DFT results

With OFR2, we obtain for LaInAl3 (I4mm) a density of states within about 0.2 eV of the Fermi energy of 0.515 states/eV per atom.
With LDA, we obtain for Ti2IrSi3 (P4/mmm) (fixed Ru2IrSi3 cell) a density of states within about 0.2 eV of the Fermi energy of 0.890 states/eV per atom.
Calculations on SnIrF6 (R-3) (fixed PbIrF6 cell) with r2SCAN yield a density of states within about 0.2 eV of the Fermi energy of 0.658 states/eV per atom, a spin polarisation near the Fermi level of -75.68 % and a maximum local spin moment of 0.465 Bohr magnetons.
With HSE06, we obtain for La2Al3Ge (P-6m2) a density of states within about 0.2 eV of the Fermi energy of 0.356 states/eV per atom.
With TM, we obtain for Ir3Ga2Al (P4/mmm) (-0.75% biaxial strain in the (001) plane) (remark: doubtful: the average over energy may be far from the value at the Fermi level itself, and can even change the other way) a density of states within about 0.2 eV of the Fermi energy of 0.360 states/eV per atom.
Calculations on ZrAgZn (P-6m2) with LDA+SOC (remark: doubtful) yield a density of states within about 0.2 eV of the Fermi energy of 0.614 states/eV per atom.
Calculations on AgPt (P4/nmm) (fixed RuPt cell) with HSE06 yield a density of states within about 0.2 eV of the Fermi energy of 0.387 states/eV per atom and an average electron speed at the Fermi level of 8.536 10⁵ m/s.
With HSE12s, we obtain for RuSe2 (P42/mnm) a density of states within about 0.2 eV of the Fermi energy of 0.399 states/eV per atom.
Calculations on Ta2Mo3 (R-3m) with r2SCAN+SOC yield a density of states within about 0.2 eV of the Fermi energy of 0.442 states/eV per atom.
With r2SCAN, we obtain for ZrMoSe3Te (P3m1) a density of states within about 0.2 eV of the Fermi energy of 0.234 states/eV per atom.
Calculations on B20 NiSi (uniaxial strain ∥ [111]: -1.2%) with HSE06 yield a density of states within about 0.2 eV of the Fermi energy of 0.245 states/eV per atom, a strain energy per atom of 1.151 meV atom⁻¹ and a σ_uniaxial (tensile > 0) of -2.575 GPa.
Calculations on Sc3FeO (Pm-3m) with LDA+U+SOC yield a density of states within about 0.2 eV of the Fermi energy of 1.353 states/eV per atom, a maximum local spin moment of 3.127 Bohr magnetons and a highest atom-resolved orbital moment mL in absolute value of 0.034 Bohr magnetons.